First-principles data

Formula & Symmetry & Case & Functional & Remark & Result \\
\hline
Co3CuAl4 & P4/mmm & neutral Al vacancy (13-fold site), 32-atom cell, from the pure elements & WC & doubtful: it includes the strain energy of another functional's geometry & formation energy 2.6 eV \\
Ta3W2Mo3 & Immm & (100) surface, 8.0 Å film & HSEsol & doubtful: it includes the strain energy of another functional's geometry & surface energy γ 4.0 J m⁻² \\
(100)-oriented BaGa4 surface & #139 & film 9.1 angstroms in thickness & DFT-HSE06 & doubtful & average DOS within approximately ±0.2 eV of the Fermi level 0.478 states/eV per atom \\
CdZn7S7Se & Pm & neutral S vacancy (site 7 of 7), 32-atom cell, from the pure elements & MACE-MPA-0+D3(BJ) (machine-learned potential) & - & formation energy 3.8 eV \\
(001)-oriented KZrF5 surface & #71 & film 4.6 angstroms in thickness & DFT-r2SCAN & - & IP 9.5 eV \\
InAlAsSb & #156 & neutral As antisite on the Sb site (next to 4 In), periodic cell with 32 atoms & DFT-HSE06 & - & calculated max. energy gap near E_F 0.435 eV; calculated electronic gap between occupied and empty levels 0.435 eV \\
BaCo2S3 & #63 & I at the S position (4-fold site), 1 out of 12 & DFT-r2SCAN & - & average DOS within approximately ±0.4 eV of the Fermi level 0.464 states/eV per atom; spin polarization near the Fermi level -15.82 %; total spin moment per cell 17.06 Bohr magnetons; largest atomic spin magnetic moment 2.062 Bohr magnetons \\
Ta6WMo & #139 & - & DFT-PBEsol & - & volume per atom 17 A^3/atom \\
Hf6Al2N & #225 & neutral interstitial C atom, periodic cell with 36 atoms & DFT-HSE06 & - & average DOS within approximately ±0.4 eV of the Fermi level 0.534 states/eV per atom \\
InGaAl8P8Sb2 & #5 & - & r2SCAN+D3(BJ) & - & hole effective mass (harmonic mean over directions) 0.338 m₀ \\
WSnF5 & C2/c & (100) surface, 8.4 Å film & r2SCAN+SOC & - & surface energy γ -0.1 J m⁻² \\
(010)-oriented TaWN2 surface & #36 & film 8.7 angstroms in thickness & PET-MAD-S 1.6 (machine-learned potential) & - & surface energy γ 2.4 J m⁻² \\
CsRbO2Cl & #8 & - & MACE-MPA-0 (machine-learned potential) & - & formation energy -1.4 eV per atom \\
Ba2RuIrGa6 & #225 & - & PBEsol+DMFT & - & largest persistent d-electron local moment in the paramagnet 0.058 Bohr magnetons; largest unscreened (instantaneous) d-shell local moment 1.428 Bohr magnetons \\
Ru5CoAl6 & #123 & neutral Ru monovacancy (site 3 of 3), periodic cell with 24 atoms & HISS & - & average DOS within approximately ±0.4 eV of the Fermi level 0.393 states/eV per atom \\
(110)-oriented NiNbO4 surface & #109 & film 9.3 angstroms in thickness & HISS & - & electron affinity (EA) 7.3 eV \\
(001)-oriented Ca2CdSb2 surface & #62 & film 8.7 angstroms in thickness & DFT-HSE06 & - & calculated direct gap E_g,dir 0.971 eV \\
YIr4Ga6 & #121 & - & MS0 & - & average DOS within approximately ±0.4 eV of the Fermi level 0.529 states/eV per atom \\
FeIr2Pt & I-4m2 & Co substituting for Fe, 1 in 8 & DFT-r2SCAN & - & average DOS within approximately ±0.4 eV of the Fermi level 0.778 states/eV per atom; spin polarization near the Fermi level -8.32 %; total spin moment per cell 28.69 Bohr magnetons; largest atomic spin magnetic moment 3.365 Bohr magnetons \\
(10-10)-oriented CdGa2HfO6 surface & #164 & film 11.9 angstroms in thickness & GAM & - & electron affinity (EA) 4.1 eV \\
4H(b)-TaSe2 & - & P at the Se position (site 1 of 2), 1 out of 24 & DFT-r2SCAN & doubtful: it includes the strain energy of another functional's geometry & ΔE_sub 0.8 eV \\
KBaHgBi & #216 & - & DFT-PBEsol & - & hole effective mass (harmonic mean over directions) 0.395 m₀ \\
Heusler HfCo2Ga & - & neutral Co antisite on the Hf site, periodic cell with 32 atoms & PBEsol+DMFT & - & largest persistent d-electron local moment in the paramagnet 1.654 Bohr magnetons; largest unscreened (instantaneous) d-shell local moment 1.902 Bohr magnetons \\
(010)-oriented Ag2CdSiS3Te surface & #8 & film 7.9 angstroms in thickness & optB88-vdW & - & IP 5.8 eV \\